Computed values

LDA run on V4FeCuO12 in P-1, [100] axis strained uniaxially by -1% finished: net magnetic moment μ = 0.28 μB/atom
r2SCAN run on Ni2PtMn in R-3m (remark: not the ground state) finished: net magnetic moment μ = 1.32 μB/atom
PBEsol run on Fe2PBr in R-3m, pressurized to 3 GPa finished: net magnetic moment μ = 0.49 μB/atom
rSCAN run on AlMn3C in Pm-3m, alternating spin-up and spin-down (111) planes finished: net magnetic moment μ = 0.00 μB/atom [experiment: AlMn3C (cubic perovskite, Pm-3m): saturation moment per atom 0.75 μB]
PBEsol run on LiFeS2O8 in C2/m, at 4 GPa finished: net magnetic moment μ = 0.42 μB/atom
LDA run on ReTaSe3Te in P3m1 finished: net magnetic moment μ = 0.00 μB/atom
HSE06 run on VNb3O8 in Cmmm, [010] axis strained uniaxially by -2% (remark: not the ground state) finished: net magnetic moment μ = 0.33 μB/atom
LDA run on TiOHCl in Pmm2, (001) in-plane biaxial strain of +1.6% finished: net magnetic moment μ = 0.05 μB/atom
PBEsol run on Zn2NdSi2 in I4/mmm finished: net magnetic moment μ = 0.71 μB/atom
rSCAN run on CoPtFeMn in Pmmm, (100) in-plane biaxial strain of +1% (remark: doubtful: it relaxed to a cell whose proportions differ from the given one's by over 8%) finished: net magnetic moment μ = 0.00 μB/atom
LDA run on Mn3VO8 in R-3m, [11-20] axis strained uniaxially by +0.75% finished: net magnetic moment μ = 0.79 μB/atom
PBEsol run on HfCrNbN3 in Imm2, at 16 GPa finished: net magnetic moment μ = 0.30 μB/atom
WC run on rutile ferrous fluoride in P42/mnm finished: net magnetic moment μ = 0.00 μB/atom [experiment: FeF2 (amorphous): saturation moment per atom 1.3 μB (film, approximate; saturated at high field, below 21 K, magnetization)]
rev-vdW-DF2 run on MnAsTe3 in C2/m, on the lattice of MnPTe3 finished: net magnetic moment μ = 0.00 μB/atom
TPSS run on InPr3N in Pm-3m finished: net magnetic moment μ = 1.36 μB/atom
PBEsol run on VS2, sheet, -2.4% biaxial strain in its plane (remark: doubtful) finished: net magnetic moment μ = 0.00 μB/atom
PW91 run on VAlO2Se2 in Cmmm finished: net magnetic moment μ = 0.23 μB/atom
r2SCAN run on RuCo in Cmmm finished: net magnetic moment μ = 1.62 μB/atom
revPBE run on TiNiCl6 in R3, (0001) in-plane biaxial strain of -3% finished: net magnetic moment μ = 0.25 μB/atom
vdW-DF run on Cu4CoPtNi2 in P4/mmm finished: net magnetic moment μ = 0.30 μB/atom
PBEsol run on VHfSiGeTe8, two-dimensional crystal finished: net magnetic moment μ = 0.08 μB/atom
PBE run on TiVO4 in I-4m2, started as Pmn21 finished: net magnetic moment μ = 0.16 μB/atom
PW91 run on TaMnC2 in Amm2, using the MnVC2 cell parameters finished: net magnetic moment μ = 0.14 μB/atom
LDA run on Au3Ni5 in I4/mmm, (110) in-plane biaxial strain of -1% finished: net magnetic moment μ = 0.25 μB/atom